First-principles data

According to DFT (LDA), an ultrathin sheet of WHfTe₄ has a work function of 5.3 eV.
At the DFT-PBEsol level, a sheet of VCrCl6 shows a work function of 5.8 eV.
At the DFT-PBEsol level, an ultrathin sheet of Ta₄ReS₁₀ shows a work function of 5.8 eV.
At the DFT-PBE level, a sheet of NbSeTe shows a work function of 5.0 eV.